Task: estimate the PBEsol result for BaTiO$_3$ perovskite with combined La_Ba and K_Ba substitution (1 and 1 per 8 f.u.) (lowest-energy configuration found, zero stress, space group Cm, pseudocubic axes with a ≤ b ≤ c) (remark: not checked against measurements; the cell is polar, so this may be a frozen ferroelectric's response; includes local shifts around the defects).
Answer: ionic polarization calculated from formal charges 21.4 μC cm⁻²

Q: What does LDA give for rutile-type TiO$_2$ with 1 substitutional Nd on the Ti sublattice and 1 interstitial H per 16-formula-unit cell (lowest in energy of the arrangements tried, relaxed to σ$_{ij}$ = 0, P1 space group, indexed on the ideal rutile cell with a ≤ b) (remark: not checked against measurements; the rutile cell is partly reconstructed; the rutile cell can't hold a distortion that may lower it; the cell is polar, so this may be a frozen ferroelectric's response; undoped rutile TiO2 comes out much too soft; includes local shifts around the defects)?
A: The ionic polarization calculated from formal charges is 10.4 μC cm⁻².

Q: What does PBEsol give for rutile TiO$_2$ with 2 Ti replaced by W, plus 1 Ti vacancy, per 16 formula units (most stable configuration found, relaxed to zero stress, Fmm2, undistorted rutile cell axes a ≤ b) (remark: not checked against measurements; functionals disagree on whether it's polar; the cell is polar, so this may be a frozen ferroelectric's response; undoped rutile TiO2 comes out much too soft; includes local shifts around the defects)?
A: The ionic polarization calculated from formal charges is 4.4 μC cm⁻².

Q: What does PBEsol give for BaZrO$_3$ perovskite with 2 La on Ba sites and 1 barium vacancy per 8 f.u. (lowest-energy configuration found, zero stress, space group Pm, pseudocubic axes with a ≤ b ≤ c) (remark: not checked against measurements; the cell is polar, so this may be a frozen ferroelectric's response; includes local shifts around the defects)?
A: The ionic polarization calculated from formal charges is 7.7 μC cm⁻².

Q: What does PBEsol give for SrZrO$_3$ in the perovskite structure with 1 Y and 1 F substituting for Zr and O, respectively, per 8 f.u. (stress-free P1 cell, most stable ordering found, pseudocubic frame with a ≤ b ≤ c) (remark: not checked against measurements; the cell is polar, so this may be a frozen ferroelectric's response; includes local shifts around the defects)?
A: The ionic polarization calculated from formal charges is 1.4 μC cm⁻².

Q: What does LDA give for K/Ta co-substituted Sr$_4$Ti$_3$O$_{10}$ (Ruddlesden-Popper phase, 2 K replacing Sr and 2 Ta replacing Ti in 2 f.u.) (minimum-energy arrangement found, unstressed, space group C2, Ruddlesden-Popper parent axes a ≤ b) (remark: not checked against measurements; the Ruddlesden-Popper cell can't hold tilts that may lower it; the cell is polar, so this may be a frozen ferroelectric's response; includes local shifts around the defects)?
A: The ionic polarization calculated from formal charges is 6.2 μC cm⁻².

Task: estimate the LDA result for BaTiO$_3$ in the perovskite structure with 1 Na and 1 Nb substituting for Ba and Ti, respectively, per 8 f.u. (one quasi-random atomic arrangement, vanishing stress tensor, symmetry R3m, pseudo-cubic axes a, b, c from shortest to longest) (remark: not checked against measurements; the cell is polar, so this may be a frozen ferroelectric's response; includes local shifts around the defects).
Answer: ionic polarization calculated from formal charges 17.6 μC cm⁻²

Task: estimate the r2SCAN+rVV10 result for TiO$_2$ in the rutile structure with Bi on 1 of the Ti sites and F on 1 of the O sites in 16 formula units (most stable configuration found, relaxed to zero stress, Fmm2, undistorted rutile cell axes a ≤ b) (remark: not checked against measurements; the rutile cell can't hold a distortion that may lower it; functionals disagree on whether it's polar; the cell is polar, so this may be a frozen ferroelectric's response; undoped rutile TiO2 comes out much too soft; includes local shifts around the defects).
Answer: ionic polarization calculated from formal charges 10.0 μC cm⁻²

Q: What does r2SCAN+rVV10 give for a rutile cell of 16 TiO$_2$ formula units in which 2 Y and 1 W occupy Ti sites (lowest in energy of the arrangements tried, relaxed to σ$_{ij}$ = 0, P1 space group, indexed on the ideal rutile cell with a ≤ b) (remark: not checked against measurements; the rutile cell can't hold a distortion that may lower it; the cell is polar, so this may be a frozen ferroelectric's response; undoped rutile TiO2 comes out much too soft; includes local shifts around the defects)?
A: The ionic polarization calculated from formal charges is 11.6 μC cm⁻².

Q: What does r2SCAN+rVV10 give for perovskite SrTiO3 with 1 Ca for Sr and 1 Zr for Ti in 8 formula units (one quasi-random cell, stress-free, space group P1, pseudocubic axes a ≤ b ≤ c) (remark: not checked against measurements; the perovskite cell's tilts and polarity may come from its cation order; the cell is polar, so this may be a frozen ferroelectric's response; omits the quantum motion that keeps real SrTiO3 non-polar; includes local shifts around the defects)?
A: The ionic polarization calculated from formal charges is 16.1 μC cm⁻².